DFT results

According to r2SCAN, F at a vacancy trap on the Co sublattice of cobalt monosilicide [P213] (remark: not checked against measurements) has a log₁₀ cv for 50% F trapping at 100 °C (cv in vacancies per host atom) of -40.0, a log₁₀ cv for 50% F trapping at 400 °C (cv in vacancies per host atom) of -22.5 and a log₁₀ cv for 50% F trapping at 800 °C (cv in vacancies per host atom) of -14.4.

According to r2SCAN, tungsten [Im-3m] (shear plane (112), shear direction [-1-11], constant isotropic confining pressure 8 GPa, all other stresses relaxed, stress and strain zeroed after pressurization) has a W–W distance for the most elongated W–W neighbor pair under 0% shear strain of 3.142 Å, a W–W distance for the most elongated W–W neighbor pair under 1.4% shear strain of 3.162 Å, a W–W distance for the most elongated W–W neighbor pair under 3.5% shear strain of 3.194 Å, a W–W distance for the most elongated W–W neighbor pair under 7% shear strain of 3.250 Å, a W–W distance for the most elongated W–W neighbor pair under 10.5% shear strain of 3.309 Å and a W–W distance for the most elongated W–W neighbor pair under 14% shear strain of 3.371 Å.

According to HSE06 on r2SCAN+rVV10 geometries, wurtzite GaN with Ca on 6.25% of the cation sites and compensating vacancies on 2.08% of the N sites (stress-free, one quasi-random Ga45Ca3N47 cell, uniform polarization reversal through the layered hexagonal structure) (remark: not checked against measurements) has a ferroelectric switching barrier of 408.7 meV per formula unit.

According to ωB97M-V//ωB97X-D3(BJ), the gas-phase fragmentation [PdH2]⁺ (rearranged structure) → H⁺ + PdH (remark: not checked against measurements) has a ΔE_diss(0 K) of 8.02 eV.

At the transition-state theory on optB88-vdW//r2SCAN+rVV10 (no better than guessing on published processes) level, the initial uptake of tricarbonyl(trimethylenemethane)ruthenium after the inhibitor N,N-dimethylaniline (100 Pa; a full layer wherever it stays) on bare Ru(0001) vs. methylated amorphous SiO2 standing in for SiOCH, σ(Si-CH3) = 2.8 nm⁻², σ(OH) = 1.4 nm⁻² (precursor partial pressure 10 Pa) (remark: r2SCAN+rVV10 missed its lab check on sticking probabilities; first steps on ideal surfaces, not a film's selectivity; one patch of a glass that a learned potential made; the slab may have a lower form; this approach missed its lab check on selectivity; uptake on Ru(0001) is rough; uptake on SiOCH may be too low) shows a log10 of the Ru(0001)/SiOCH uptake rate ratio at 150 °C of -6.3.

At the r2SCAN level, the (21-34) twin boundary in hcp Zr (remark: not checked against measurements) shows a Griffith work of fracture of the perfect crystal on the boundary planes of 3.77 J/m².

At the r2SCAN+rVV10 level, SiH2I2 on clean Ru(0001) (coverage 0.99 per nm², reacted: split into Si (on Ru), 2 × H (on Ru) and 2 × I (on Ru), 2 Si-H and 2 I-Si bonds opened) (remark: this method missed its lab check) shows an adsorption energy of the reacted state relative to the gas-phase molecule (negative if exothermic) of -6.29 eV.

According to r2SCAN+rVV10, a shorted thin-film capacitor of wurtzite-structured Al0.67Sc0.33N(0001) with Ru-terminated RuAl(001) as top and bottom electrodes (8 cation planes thick, ordered alloy with zigzag chains of the rarer cation, CsCl-type RuAl strained to fit the film, abrupt single-domain model, planes counted from the interface that the polarization points away from) (remark: not checked against measurements; the electrode is strained by up to 5.5%) has a layer-resolved out-of-plane cation–anion polar shift (cation layer 7) of 0.47 Å and a layer-resolved out-of-plane cation–anion polar shift (cation layer 8) of 0.48 Å.

According to ωB97M(2)//PBE0-D3(BJ), the gas-phase reaction WCl5(OH2) → WCl5 + H2O (remark: this method missed its lab check; spin-orbit coupling is treated only roughly) has a bond dissociation enthalpy at 298 K of 62.0 kJ/mol.

According to r2SCAN+rVV10, dichlorobis(cyclopentadienyl)hafnium adsorbed on amorphous Ta2O5 with 4.7×10¹⁴ OH/cm² (cell footprint 1.27 nm²) (remark: one patch of a glass that a learned potential made; the slab has a lower form) has a shortest Cl–H distance between the molecule and the surface (Cl in the molecule, H in the surface) of 2.14 Å and a Bader charge of the adsorbate of 0.08 e.

At the ωB97M(2)//PBE0-D3(BJ) level, the gas-phase reaction SbMe2Et → SbMe2 + Et shows a bond dissociation enthalpy at 298 K of 241.2 kJ/mol.

At the rev-vdW-DF2//r2SCAN+rVV10 level, the reaction [C4H9O3P]H* + Hf(NMe2)4 → [C4H9O3P]Hf(NMe2)3* + HNMe2 (Hf(NMe2)4 = tetrakis(dimethylamido)hafnium) at a full inhibitor layer of butylphosphonic acid (bound by BuPO3H2 + OH* → PC4H10O3* + H2O; 3.4 per nm²), less one molecule per cell, on amorphous SiO2 with 4.1×10¹⁴ OH/cm² (cell footprint 1.45 nm²) (remark: not checked against measurements; a chelated product may be lower; one patch of a glass that a learned potential made; the slab has a lower form) shows a reaction energy from the separated reactants to the adsorbed products of -2.69 eV and a ΔE_rxn (separated reactants → separated products) of -1.88 eV.